First-principles data

Q: What does r2SCAN+D3(BJ) give for triclinic C5H5N3O [P-1, triclinic] (P = 6 GPa) (remark: without LO-TO splitting)?
A: The highest zone-center phonon is 3568 cm⁻¹.

Q: What does r2SCAN meta-GGA give for cubic PaRu2In [Fm-3m, cubic] (remark: without LO-TO splitting)?
A: The highest zone-center phonon is 159 cm⁻¹.

Task: estimate the GGA-PBEsol result for HgBe3S3Se [Pmm2] (remark: without LO-TO splitting).
Answer: highest zone-center phonon 607 cm⁻¹

Q: What does MACE-MPA-0 (machine-learned potential) give for monoclinic Ba2Ru3O8 [C2/m, monoclinic] (remark: without LO-TO splitting)?
A: The highest zone-center phonon is 515 cm⁻¹.

Task: estimate the MACE-MPA-0 (machine-learned potential) result for orthorhombic Ti3TaCo4Ga4 [Pmm2, orthorhombic] (remark: without LO-TO splitting).
Answer: highest zone-center phonon 263 cm⁻¹

Q: What does MACE-MPA-0 (machine-learned potential) give for tetragonal MgMnPt2N [P4/mmm, tetragonal] (remark: not the ground state; without LO-TO splitting)?
A: The highest zone-center phonon is 553 cm⁻¹.

Q: What does PET-OMAD-S+D3(BJ) (machine-learned potential) give for monoclinic ordered AlSe0.5S0.5 [P2_1/m, monoclinic] (remark: without LO-TO splitting)?
A: The highest zone-center phonon is 475 cm⁻¹.

Q: What does SevenNet-0 (machine-learned potential) give for BaIrGa2 [Cmcm] (remark: doubtful: it relaxed to a cell whose proportions differ from the given one's by over 8%; without LO-TO splitting)?
A: The highest zone-center phonon is 183 cm⁻¹.

Task: estimate the EAM (force field) result for FeCo3Pd3 [Cm] (remark: without LO-TO splitting).
Answer: highest zone-center phonon 271 cm⁻¹

Task: estimate the PET-MAD-S 1.6 (machine-learned potential) result for tetragonal MgTiN2 [I4_1/amd, tetragonal] (remark: without LO-TO splitting).
Answer: highest zone-center phonon 587 cm⁻¹

Q: What does rVV10 give for triclinic C14H12N2S4 [P-1, triclinic] (P = 8 GPa) (remark: without LO-TO splitting)?
A: The highest zone-center phonon is 3188 cm⁻¹.

Task: estimate the GGA-PBEsol result for tetragonal ordered HgS0.4Te0.6 [I-4m2, tetragonal] (remark: without LO-TO splitting).
Answer: highest zone-center phonon 226 cm⁻¹

Q: What does rVV10 give for cubic C12O12Ru4S4 [I-43m, cubic] (remark: without LO-TO splitting)?
A: The highest zone-center phonon is 2065 cm⁻¹.

Q: What does GGA-PBEsol give for orthorhombic Ru2Ni [Cmcm, orthorhombic] (remark: without LO-TO splitting)?
A: The highest zone-center phonon is 248 cm⁻¹.

Q: What does PET-OMat-S (machine-learned potential) give for Hf5Ti3Cr6 [Pm] (remark: without LO-TO splitting)?
A: The highest zone-center phonon is 259 cm⁻¹.

Task: estimate the GGA-PBEsol result for orthorhombic Zr2CrMnFe2 [Cmcm, orthorhombic] (remark: without LO-TO splitting).
Answer: highest zone-center phonon 321 cm⁻¹

Task: estimate the GGA-PBEsol result for monoclinic GaAlBAs3 [Cm, monoclinic] (remark: without LO-TO splitting).
Answer: highest zone-center phonon 605 cm⁻¹

Q: What does GGA-PBEsol give for tetragonal Rh4Zn3Bi [I4/mmm, tetragonal] (remark: without LO-TO splitting)?
A: The highest zone-center phonon is 218 cm⁻¹.

Q: What does r2SCAN meta-GGA give for tetragonal Ni2CuAl [P4/mmm, tetragonal] (remark: without LO-TO splitting)?
A: The highest zone-center phonon is 331 cm⁻¹.

Q: What does vdW-DF-C09 give for CaScIrPt [Amm2] (remark: without LO-TO splitting)?
A: The highest zone-center phonon is 252 cm⁻¹.

Task: estimate the PET-OMat-S (machine-learned potential) result for tetragonal In2S2Se [I4_1md, tetragonal] (remark: without LO-TO splitting).
Answer: highest zone-center phonon 322 cm⁻¹

Task: estimate the MACE-MPA-0 (machine-learned potential) result for LaZnGa2 [Cmcm] (remark: without LO-TO splitting).
Answer: highest zone-center phonon 217 cm⁻¹

Task: estimate the rVV10 result for triclinic C10H10AuN2Se8 [P-1, triclinic] (remark: without LO-TO splitting).
Answer: highest zone-center phonon 3039 cm⁻¹

Q: What does EAM (force field) give for hexagonal TiAgAl [P6_3/mmc, hexagonal] (remark: without LO-TO splitting)?
A: The highest zone-center phonon is 268 cm⁻¹.